First-principles data

baddeleyite-type HfO₂, cobalt interstitial (Coᵢ), charge +3, spin 1, about Ci symmetry, nucleus: Hf with 7 O at 2.01 to 2.30 Å, 4.72 Å from the atom with the most spin, mean of 2 alike
functional: r²SCAN on HSE06 geometries
spin-up minus spin-down electron count in the atom's Voronoi cell: 0.003 electrons

polar orthorhombic (Pca21) HfO2 with Al on 6.25% of the cation sites and Nb on 6.25% of the cation sites, stress-free, one quasi-random Hf28Al2Nb2O64 cell
functional: HSE06 on r²SCAN+rVV10 geometries
remark: not checked against measurements
calculated band gap (counting any defect levels): 4.71 eV

gaseous CH2CHCH2CH2
functional: ωB97M-V//ωB97X-D3(BJ)
remark: not checked against measurements
adiabatic ionisation potential (AIP) for forming the rearranged cation: 6.56 eV

a-TiO₂ (4.1 OH/nm²), reaction O-H* + MoCl5 → O-MoCl4* + HCl at a full inhibitor layer of (dimethylamino)trimethylsilane (bound by SiMe3(NMe2) + H* → SiC3H9* + C2H7N; 3.4 per nm²), less one molecule per cell,, 1.46 nm² supercell, gas pressure 10 Pa
functional: transition-state theory on HSE06-D3(BJ)//r²SCAN+rVV10
remark: not checked against measurements; one patch of a glass that a learned potential made; with estimated vibrations
lg(r_net / s⁻¹) per site, competing pathways excluded, T = 250 °C: 0.3
lg(r_net / s⁻¹) per site, competing pathways excluded, T = 400 °C: -0.1
lg(r_net / s⁻¹) per site, competing pathways excluded, T = 550 °C: -0.3

ZnO(0001) (wurtzite, hydroxylated, 5.6 bridging OH/nm²), C atom (in C6H18N3Sn; bonded to 3 H and N; one of 6 alike) of the adsorbed product of the step O-H* + Sn(NMe2)4 → O-Sn(NMe2)3* + HNMe2, surface concentration Γ = 0.92 nm⁻²
functional: r²SCAN+rVV10
remark: the slab has an unscreened polarization field; the product may have lower forms
shortest C–H bond length: 1.09 Å
maximum bond distance r_max(C–H): 1.10 Å
C–N bond length: 1.44 Å
height above the topmost non-hydrogen atom of the adsorbate-free surface: 4.2 Å

an isolated pair of neutral K and Pd atoms, lowest electronic state found, head-on collision, by centre-of-mass energy
functional: scalar-relativistic CCSD(T)
remark: not checked against measurements
r_min at 1 eV: 1.897 Å
r_min at 3 eV: 1.750 Å
r_min at 10 eV: 1.535 Å
r_min at 30 eV: 1.304 Å
r_min at 100 eV: 1.034 Å
r_min at 300 eV: 0.807 Å

amorphous In-Ga-O with In:Ga = 1:2, O atom (neighbours Ga at 1.87 Å (which has 3 O), Ga at 1.95 Å (5 O), In at 2.12 Å (5 O); 2.69 Å from the defect) at interstitial H (charge -1; as H on metal; nearest metals Ga at 1.5 Å, In at 3.0 Å, In at 3.0 Å, Ga at 3.1 Å and Ga at 3.2 Å)
functional: HSE06 ΔSCF on r²SCAN geometries
remark: not checked against measurements; a learned potential made the glass; usually not the lowest form at this charge; without the cell's charged background, about 0.2 eV higher per unit of positive charge
O 1s core-level binding energy shift relative to the O average in the defect-free film: -0.01 eV

gas-phase ligand exchange between TiBr₄ and Si₂H₆ to form TiHBr₃ and SiH₃SiH₂Br
functional: PW6B95-D3(BJ)//ωB97X-D3(BJ)
remark: not checked against measurements
molar reaction enthalpy ΔrH at T = 298 K: 93.2 kJ mol⁻¹

(101) surface of α-cristobalite SiO₂ bearing 2.4 trimethylsiloxy and 2.4 OH groups per nm², etch step (*O)Si(CH3)3 + H2O(g) → (*O)Si(CH3)2(OH) + CH4(g) (H2O replacing CH3), surface unit cell of 1.63 nm²
functional: transition-state theory on ωB97M-V//r²SCAN+rVV10 with a CCSD(T) cluster correction
remark: r2SCAN+rVV10 missed its lab check on barriers
log10 r (r in s⁻¹ per free site) from the gas phase at 1 Torr, 250 °C: -14.5
log10 r (r in s⁻¹ per free site) from the gas phase at 1 Torr, 600 °C: -7.9
common logarithm of the elementary-step rate constant in s⁻¹ at 25 °C, referenced to the adsorbed state: -27.5
common logarithm of the elementary-step rate constant in s⁻¹ at 250 °C, referenced to the adsorbed state: -10.3
common logarithm of the elementary-step rate constant in s⁻¹ at 600 °C, referenced to the adsorbed state: -1.2

CHNH₂(ads) → CHNH(ads) + H(ads) on the Mo(321) surface
functional: r²SCAN+rVV10//rev-vdW-DF2
remark: the same calculation in rev-vdW-DF2 missed its lab check
activation energy from the adsorbed reactant: 0.79 eV

zinc blende ZnSe [F-43m, cubic], titanium substitutional on zinc (Ti_Zn)
functional: HSE06 hybrid DFT
remark: this method missed its lab check on levels
zero-phonon transition energy for hole capture by the q = 0 defect: 1.38 eV
relaxation energy for hole capture in charge state 0: 0.28 eV
average vibrational quantum for hole capture by a center of charge 0: 25 meV
lower-bound Huang-Rhys factor for capture of a hole by the defect with charge 0: 11.2
classical barrier for nonradiative hole capture in charge state 0: 1.07 eV
PL peak position for radiative hole capture by the 0 charge state: 1.10 eV

O at the Ir(111)/N-terminated wurtzite AlN(000-1) coincidence interface, A = 0.77 nm² per solute, coincidence lattice of 4:3 surface meshes, azimuthal rotation 30°, AlN strained by 1% and 1%
functional: r2SCAN meta-GGA
remark: not checked against measurements; an idealized interface, with no sites tried inside the AlN; a lower, rearranged form isn't counted
E_seg,min (from a bulk Ir substitutional site, negative if bound): -2.17 eV

amorphous Ga-Zn oxide (Ga:Zn = 1:1), Ga atom (bonded to 4 O; 3.53 Å from the defect) at interstitial H (charge -1; as a hydroxyl; nearest metals Ga at 2.3 Å, Zn at 2.5 Å, Zn at 2.8 Å, Zn at 2.9 Å and Zn at 3.0 Å)
functional: LAK on r²SCAN geometries
remark: such values missed their lab check; a learned potential made the glass; metals trap two of the electrons, and in HSE06 such forms are almost never as stable as charge +1; includes a lasting rearrangement of the glass
C_Q(⁷¹Ga): -7.9 MHz

hydroxylated monoclinic ZrO2(-111), with 4.5 bridging OH per nm², reaction [C6H6N]* + Ru(EtCp)2 → EtCp* + [C6H6N]Ru(EtCp)* (Ru(EtCp)2 = bis(ethylcyclopentadienyl)ruthenium) at a full inhibitor layer of aniline (bound by aniline + OH* → C6H6N* + H2O; 2.3 per nm²), 1.33 nm² cell, gas at 10 Pa
functional: transition-state theory on r²SCAN+rVV10
remark: not checked against measurements; from a constrained structure, not a true saddle; with estimated vibrations
log10(ν / s⁻¹) of the reaction out of the adsorbed state at 250 °C: 12.5
lg(k/s⁻¹) for the reaction starting from the adsorbed state, 250 °C: -6.9

hydroxyl-terminated α-Al₂O₃(0001), 15.3 bridging OH per nm², reaction O-H* + Al(OiPr)3 → O-Al(OiPr)2* + iPrOH (first ligand exchange), surface cell area 1.37 nm²
functional: transition-state theory on r²SCAN+rVV10
remark: this method missed its lab check on barriers; the products lie above the transition state
log k (base 10, s⁻¹) referenced to the adsorbed state, T = 100 °C: 9.3
log k (base 10, s⁻¹) referenced to the adsorbed state, T = 200 °C: 10.0
log k (base 10, s⁻¹) referenced to the adsorbed state, T = 300 °C: 10.5
log k (base 10, s⁻¹) referenced to the adsorbed state, T = 400 °C: 10.9

diamond cubic Si [Fd-3m, cubic], oxygen–nitrogen defect pair (Oᵢ–N_Si), charge 0, spin 1/2, about C1 symmetry, nucleus: Si with 4 Si at 2.35 to 2.36 Å, 3.73 Å from the atom with the most spin
functional: DD-PBE0 on HSE06 geometries
spin-up minus spin-down electron count in the atom's Voronoi cell: 0.035 electrons